DFT results

| crystal | space group | system | functional | linear thermal expansivity α averaged over 300–1600 K in MD with a foundation potential [10⁻⁶/K] |
|---|---|---|---|---|
| B6 Ta2 Zr1 | P6/mmm, hexagonal | temperature: 1600 | PET-MAD, by classical dynamics | 10.6 |
| Al8 Co1 Hf2 | P4/mmm, tetragonal | temperature: 1600 | PET-MAD, by classical dynamics | 13.9 |